Simulation summary

| Crystal | Space group | Case | Method | Remark | Isotropic ⁶⁹Ga hyperfine coupling a [MHz] | Axial ⁶⁹Ga hyperfine coupling b (A∥ = a + 2b) [MHz] |
|---|---|---|---|---|---|---|
| wurtzite GaN | P63mc | Cd on Ga's site next to a vacancy of N, charge +1, spin 1/2, about Cs symmetry, nucleus: Ga with 4 N at 1.89 to 1.96 Å, 3.18 Å from the atom with the most spin | HSE06 | this charge is never the stable one; rough, as it's sensitive to the k-mesh; the isotropic part lacks core polarization | 19.9 | 0.80 |